Relaxed structures from a DFT study of CHCHCCC adsorbed on Al/Cu-terminated η2-CuAl(001) (axes b < c < a)

They can include metastable forms and reference structures, such as a clean host or a free molecule. Learned potentials proposed many of the starting structures, and made any amorphous part.

A slab (Al60C5Cu55H2), relaxed in rev-vdW-DF2 with the first 80 atoms held:
122
Lattice="11.861 0 0 -5.7262 10.3872 0 0 0 27.5" pbc="T T F"
Al 3.222 1.439 6
Cu 5.719 1.651 6.026
Al -0.295 3.516 6
Cu 2.202 3.728 6.026
Al 8.048 5.594 6
Cu -1.315 5.806 6.026
Al 4.531 7.671 6
Cu 7.028 7.883 6.026
Al 1.013 9.749 6
Cu 3.511 9.961 6.026
Al 8.217 1.863 6.053
Al 4.699 3.94 6.053
Al 1.182 6.018 6.053
Al -2.335 8.095 6.053
Al 6.008 10.173 6.053
Cu 1.074 1.818 7.314
Cu 9.417 3.895 7.314
Cu 5.9 5.973 7.314
Cu 2.382 8.05 7.314
Cu -1.135 10.128 7.314
Cu 10.333 1.429 7.399
Cu 6.815 3.507 7.399
Cu 3.298 5.584 7.399
Cu -0.219 7.662 7.399
Cu -3.737 9.739 7.399
Al 5.745 1.694 8.638
Al 2.228 3.772 8.638
Al -1.29 5.849 8.638
Al 7.054 7.926 8.638
Al 3.536 10.004 8.638
Al 2.954 0.985 8.86
Al -0.563 3.063 8.86
Al 7.78 5.14 8.86
Al 4.263 7.217 8.86
Al 0.745 9.295 8.86
Al 0.163 0.276 9.083
Al 8.507 2.353 9.083
Al 4.989 4.431 9.083
Al 1.472 6.508 9.083
Al -2.046 8.586 9.083
Cu 7.436 0.541 10.321
Cu 3.919 2.618 10.321
Cu 0.401 4.696 10.321
Cu -3.116 6.773 10.321
Cu 5.227 8.851 10.321
Cu 4.834 0.152 10.406
Cu 1.317 2.229 10.406
Cu -2.201 4.307 10.406
Cu 6.143 6.384 10.406
Cu 2.625 8.462 10.406
Al 9.552 0.107 11.668
Cu 0.189 0.319 11.694
Al 2.686 0.531 11.72
Al 6.035 2.185 11.668
Cu 8.532 2.397 11.694
Al -0.832 2.608 11.72
Al 2.517 4.262 11.668
Cu 5.015 4.474 11.694
Al 7.512 4.686 11.72
Al -1 6.34 11.668
Cu 1.497 6.551 11.694
Al 3.995 6.763 11.72
Al -4.518 8.417 11.668
Cu -2.02 8.629 11.694
Al 0.477 8.841 11.72
Cu 7.404 0.486 12.982
Cu 3.886 2.564 12.982
Cu 0.369 4.641 12.982
Cu -3.148 6.718 12.982
Cu 5.195 8.796 12.982
Cu 4.802 0.097 13.067
Cu 1.284 2.175 13.067
Cu -2.233 4.252 13.067
Cu 6.111 6.33 13.067
Cu 2.593 8.407 13.067
Al 0.214 0.362 14.305
Al 8.557 2.44 14.305
Al 5.04 4.517 14.305
Al 1.523 6.595 14.305
Al -1.995 8.672 14.305
Al 2.248 3.867 14.517
Al 7.086 7.996 14.524
Al 3.599 10.075 14.515
Al 5.761 1.719 14.577
Al -1.259 5.857 14.588
Al -0.514 3.076 14.727
Al 7.773 5.193 14.728
Al 4.289 7.263 14.749
Al 0.788 9.335 14.745
Al 2.97 1.041 14.771
Cu -0.321 7.532 16.025
Cu 7.709 1.001 16.14
Cu 10.266 1.281 16.082
Cu 4.159 3.051 16.114
Cu 6.747 3.392 16.076
Cu 3.196 5.459 16.081
Cu -2.878 7.117 16.084
Cu -3.797 9.579 16.059
Cu 0.639 5.154 16.208
Cu 5.483 9.287 16.183
Al 0.647 0.973 17.126
Al 8.999 3.139 17.1
Al 5.392 5.163 17.126
Al 1.832 7.268 17.138
Cu -0.424 3.205 17.215
Cu 7.862 5.303 17.237
Cu 0.713 9.548 17.222
Cu 3.155 1.059 17.288
Al 2.033 3.373 17.313
Cu 4.315 7.396 17.254
Al 6.844 7.557 17.325
Al 3.257 9.641 17.3
Al -1.833 8.892 17.412
Al 5.691 1.638 17.453
Al -1.445 5.577 17.661
C 4.81 0.171 18.311
C -1.174 9.604 19.263
C -1.444 5.97 19.595
C -1.557 8.419 19.553
C -1.539 7.176 20.227
H -1.412 5.097 20.264
H -1.582 7.227 21.325

A slab (Al60C5Cu55H2), relaxed in rev-vdW-DF2 with the first 80 atoms held:
122
Lattice="11.861 0 0 -5.7262 10.3872 0 0 0 27.5" pbc="T T F"
Al 3.222 1.439 6
Cu 5.719 1.651 6.026
Al -0.295 3.516 6
Cu 2.202 3.728 6.026
Al 8.048 5.594 6
Cu -1.315 5.806 6.026
Al 4.531 7.671 6
Cu 7.028 7.883 6.026
Al 1.013 9.749 6
Cu 3.511 9.961 6.026
Al 8.217 1.863 6.053
Al 4.699 3.94 6.053
Al 1.182 6.018 6.053
Al -2.335 8.095 6.053
Al 6.008 10.173 6.053
Cu 1.074 1.818 7.314
Cu 9.417 3.895 7.314
Cu 5.9 5.973 7.314
Cu 2.382 8.05 7.314
Cu -1.135 10.128 7.314
Cu 10.333 1.429 7.399
Cu 6.815 3.507 7.399
Cu 3.298 5.584 7.399
Cu -0.219 7.662 7.399
Cu -3.737 9.739 7.399
Al 5.745 1.694 8.638
Al 2.228 3.772 8.638
Al -1.29 5.849 8.638
Al 7.054 7.926 8.638
Al 3.536 10.004 8.638
Al 2.954 0.985 8.86
Al -0.563 3.063 8.86
Al 7.78 5.14 8.86
Al 4.263 7.217 8.86
Al 0.745 9.295 8.86
Al 0.163 0.276 9.083
Al 8.507 2.353 9.083
Al 4.989 4.431 9.083
Al 1.472 6.508 9.083
Al -2.046 8.586 9.083
Cu 7.436 0.541 10.321
Cu 3.919 2.618 10.321
Cu 0.401 4.696 10.321
Cu -3.116 6.773 10.321
Cu 5.227 8.851 10.321
Cu 4.834 0.152 10.406
Cu 1.317 2.229 10.406
Cu -2.201 4.307 10.406
Cu 6.143 6.384 10.406
Cu 2.625 8.462 10.406
Al 9.552 0.107 11.668
Cu 0.189 0.319 11.694
Al 2.686 0.531 11.72
Al 6.035 2.185 11.668
Cu 8.532 2.397 11.694
Al -0.832 2.608 11.72
Al 2.517 4.262 11.668
Cu 5.015 4.474 11.694
Al 7.512 4.686 11.72
Al -1 6.34 11.668
Cu 1.497 6.551 11.694
Al 3.995 6.763 11.72
Al -4.518 8.417 11.668
Cu -2.02 8.629 11.694
Al 0.477 8.841 11.72
Cu 7.404 0.486 12.982
Cu 3.886 2.564 12.982
Cu 0.369 4.641 12.982
Cu -3.148 6.718 12.982
Cu 5.195 8.796 12.982
Cu 4.802 0.097 13.067
Cu 1.284 2.175 13.067
Cu -2.233 4.252 13.067
Cu 6.111 6.33 13.067
Cu 2.593 8.407 13.067
Al 0.214 0.362 14.305
Al 8.557 2.44 14.305
Al 5.04 4.517 14.305
Al 1.523 6.595 14.305
Al -1.995 8.672 14.305
Al 5.734 1.748 14.533
Al 2.274 3.839 14.527
Al -1.245 5.921 14.528
Al 7.1 8.025 14.506
Al 3.602 10.028 14.53
Al 4.319 7.23 14.727
Al 2.95 1.051 14.759
Al -0.558 3.107 14.765
Al 7.83 5.25 14.807
Al 0.773 9.307 14.796
Cu 7.644 0.873 15.9
Cu 6.726 3.43 15.856
Cu 10.199 1.272 16.092
Cu 3.238 5.408 16.078
Cu -0.303 7.506 16.099
Cu -3.784 9.59 16.086
Cu 4.219 3.055 16.207
Cu 0.627 5.091 16.173
Cu -2.863 7.19 16.226
Cu 5.486 9.303 16.179
Al 0.597 0.978 17.107
Al 1.917 7.191 17.076
Al -1.559 9.335 17.15
Cu 4.342 7.374 17.214
Al 6.775 7.498 17.235
Cu 3.112 1.151 17.265
Cu -0.56 3.157 17.283
Al 1.985 3.366 17.289
Al -1.588 5.359 17.276
Al 5.699 1.427 17.425
Al 8.662 2.797 17.356
Cu 7.834 5.218 17.378
Cu 0.878 9.427 17.394
Al 3.339 9.67 17.41
Al 5.309 5.09 17.451
C 7.151 1.97 18.832
C 6.494 4.46 18.878
C 2.119 9.975 19.026
C 6.843 3.273 19.183
C 7.658 0.858 19.568
H 2.375 9.201 19.764
H 7.908 1.021 20.628

A slab (Al60C5Cu55H2), relaxed in rev-vdW-DF2 with the first 80 atoms held:
122
Lattice="11.861 0 0 -5.7262 10.3872 0 0 0 27.5" pbc="T T F"
Al 3.222 1.439 6
Cu 5.719 1.651 6.026
Al -0.295 3.516 6
Cu 2.202 3.728 6.026
Al 8.048 5.594 6
Cu -1.315 5.806 6.026
Al 4.531 7.671 6
Cu 7.028 7.883 6.026
Al 1.013 9.749 6
Cu 3.511 9.961 6.026
Al 8.217 1.863 6.053
Al 4.699 3.94 6.053
Al 1.182 6.018 6.053
Al -2.335 8.095 6.053
Al 6.008 10.173 6.053
Cu 1.074 1.818 7.314
Cu 9.417 3.895 7.314
Cu 5.9 5.973 7.314
Cu 2.382 8.05 7.314
Cu -1.135 10.128 7.314
Cu 10.333 1.429 7.399
Cu 6.815 3.507 7.399
Cu 3.298 5.584 7.399
Cu -0.219 7.662 7.399
Cu -3.737 9.739 7.399
Al 5.745 1.694 8.638
Al 2.228 3.772 8.638
Al -1.29 5.849 8.638
Al 7.054 7.926 8.638
Al 3.536 10.004 8.638
Al 2.954 0.985 8.86
Al -0.563 3.063 8.86
Al 7.78 5.14 8.86
Al 4.263 7.217 8.86
Al 0.745 9.295 8.86
Al 0.163 0.276 9.083
Al 8.507 2.353 9.083
Al 4.989 4.431 9.083
Al 1.472 6.508 9.083
Al -2.046 8.586 9.083
Cu 7.436 0.541 10.321
Cu 3.919 2.618 10.321
Cu 0.401 4.696 10.321
Cu -3.116 6.773 10.321
Cu 5.227 8.851 10.321
Cu 4.834 0.152 10.406
Cu 1.317 2.229 10.406
Cu -2.201 4.307 10.406
Cu 6.143 6.384 10.406
Cu 2.625 8.462 10.406
Al 9.552 0.107 11.668
Cu 0.189 0.319 11.694
Al 2.686 0.531 11.72
Al 6.035 2.185 11.668
Cu 8.532 2.397 11.694
Al -0.832 2.608 11.72
Al 2.517 4.262 11.668
Cu 5.015 4.474 11.694
Al 7.512 4.686 11.72
Al -1 6.34 11.668
Cu 1.497 6.551 11.694
Al 3.995 6.763 11.72
Al -4.518 8.417 11.668
Cu -2.02 8.629 11.694
Al 0.477 8.841 11.72
Cu 7.404 0.486 12.982
Cu 3.886 2.564 12.982
Cu 0.369 4.641 12.982
Cu -3.148 6.718 12.982
Cu 5.195 8.796 12.982
Cu 4.802 0.097 13.067
Cu 1.284 2.175 13.067
Cu -2.233 4.252 13.067
Cu 6.111 6.33 13.067
Cu 2.593 8.407 13.067
Al 0.214 0.362 14.305
Al 8.557 2.44 14.305
Al 5.04 4.517 14.305
Al 1.523 6.595 14.305
Al -1.995 8.672 14.305
Al 2.235 3.858 14.522
Al -1.244 5.913 14.536
Al 7.093 8 14.527
Al 3.579 10.076 14.517
Al 5.798 1.687 14.565
Al 2.934 1.004 14.741
Al -0.566 3.089 14.715
Al 7.816 5.207 14.719
Al 4.289 7.248 14.779
Al 0.806 9.325 14.764
Cu 4.134 2.961 15.888
Cu 6.743 3.401 15.929
Cu 10.272 1.251 16.067
Cu 3.266 5.368 16.137
Cu -0.318 7.547 16.088
Cu -3.877 9.603 16.089
Cu 7.68 0.994 16.202
Cu 0.655 5.136 16.198
Cu -2.874 7.208 16.166
Cu 5.452 9.222 16.168
Al 8.903 3.036 17.095
Al 1.881 7.216 17.118
Al -1.651 9.356 17.132
Cu 2.988 1.126 17.21
Cu -0.486 3.177 17.172
Cu 7.847 5.259 17.212
Al 1.988 3.387 17.319
Al -1.538 5.44 17.286
Cu 4.347 7.258 17.303
Al 6.776 7.441 17.271
Cu 0.788 9.531 17.281
Al 3.294 9.594 17.289
Al 0.417 0.761 17.531
Al 5.611 1.605 17.545
Al 5.373 4.773 17.59
C 5.117 3.166 18.8
C 2.656 2.316 18.953
C 3.923 2.765 19.116
C 0.582 1.087 19.473
C 1.658 1.81 19.89
H -0.15 0.787 20.233
H 1.807 2.056 20.951

A slab (Al60C5Cu55H2), relaxed in rev-vdW-DF2 with the first 80 atoms held:
122
Lattice="11.861 0 0 -5.7262 10.3872 0 0 0 27.5" pbc="T T F"
Al 3.222 1.439 6
Cu 5.719 1.651 6.026
Al -0.295 3.516 6
Cu 2.202 3.728 6.026
Al 8.048 5.594 6
Cu -1.315 5.806 6.026
Al 4.531 7.671 6
Cu 7.028 7.883 6.026
Al 1.013 9.749 6
Cu 3.511 9.961 6.026
Al 8.217 1.863 6.053
Al 4.699 3.94 6.053
Al 1.182 6.018 6.053
Al -2.335 8.095 6.053
Al 6.008 10.173 6.053
Cu 1.074 1.818 7.314
Cu 9.417 3.895 7.314
Cu 5.9 5.973 7.314
Cu 2.382 8.05 7.314
Cu -1.135 10.128 7.314
Cu 10.333 1.429 7.399
Cu 6.815 3.507 7.399
Cu 3.298 5.584 7.399
Cu -0.219 7.662 7.399
Cu -3.737 9.739 7.399
Al 5.745 1.694 8.638
Al 2.228 3.772 8.638
Al -1.29 5.849 8.638
Al 7.054 7.926 8.638
Al 3.536 10.004 8.638
Al 2.954 0.985 8.86
Al -0.563 3.063 8.86
Al 7.78 5.14 8.86
Al 4.263 7.217 8.86
Al 0.745 9.295 8.86
Al 0.163 0.276 9.083
Al 8.507 2.353 9.083
Al 4.989 4.431 9.083
Al 1.472 6.508 9.083
Al -2.046 8.586 9.083
Cu 7.436 0.541 10.321
Cu 3.919 2.618 10.321
Cu 0.401 4.696 10.321
Cu -3.116 6.773 10.321
Cu 5.227 8.851 10.321
Cu 4.834 0.152 10.406
Cu 1.317 2.229 10.406
Cu -2.201 4.307 10.406
Cu 6.143 6.384 10.406
Cu 2.625 8.462 10.406
Al 9.552 0.107 11.668
Cu 0.189 0.319 11.694
Al 2.686 0.531 11.72
Al 6.035 2.185 11.668
Cu 8.532 2.397 11.694
Al -0.832 2.608 11.72
Al 2.517 4.262 11.668
Cu 5.015 4.474 11.694
Al 7.512 4.686 11.72
Al -1 6.34 11.668
Cu 1.497 6.551 11.694
Al 3.995 6.763 11.72
Al -4.518 8.417 11.668
Cu -2.02 8.629 11.694
Al 0.477 8.841 11.72
Cu 7.404 0.486 12.982
Cu 3.886 2.564 12.982
Cu 0.369 4.641 12.982
Cu -3.148 6.718 12.982
Cu 5.195 8.796 12.982
Cu 4.802 0.097 13.067
Cu 1.284 2.175 13.067
Cu -2.233 4.252 13.067
Cu 6.111 6.33 13.067
Cu 2.593 8.407 13.067
Al 0.214 0.362 14.305
Al 8.557 2.44 14.305
Al 5.04 4.517 14.305
Al 1.523 6.595 14.305
Al -1.995 8.672 14.305
Al 5.795 1.788 14.483
Al -1.257 5.934 14.524
Al 7.097 8 14.536
Al 2.248 3.813 14.581
Al 3.558 9.986 14.569
Al -0.542 3.14 14.749
Al 0.719 9.327 14.715
Al 2.992 1.043 14.812
Al 7.809 5.175 14.768
Al 4.332 7.25 14.774
Cu 10.232 1.317 15.855
Cu 7.651 0.897 15.966
Cu 4.192 3.039 16.078
Cu 6.779 3.318 16.12
Cu 3.227 5.472 16.096
Cu -0.304 7.516 16.083
Cu -3.811 9.6 16.089
Cu 0.672 5.145 16.198
Cu -2.858 7.172 16.213
Cu 5.428 9.291 16.184
Al 0.493 0.87 17.142
Al 5.41 5.127 17.123
Al 1.913 7.296 17.138
Al -1.631 9.312 17.137
Cu -0.391 3.162 17.226
Cu 0.836 9.466 17.218
Al 5.553 1.324 17.257
Cu 7.885 5.193 17.294
Al -1.554 5.309 17.258
Cu 4.337 7.442 17.305
Al 6.818 7.519 17.302
Cu 3.022 1.188 17.36
Al 2.139 3.587 17.434
Al 8.85 2.692 17.499
Al 3.313 9.926 17.627
C 9.35 1.161 18.829
C -0.012 1.82 18.892
C 2.353 2.474 19.077
C 10.562 1.463 19.158
C 1.177 2.008 19.658
H 3.227 2.558 19.733
H 1.156 1.74 20.724
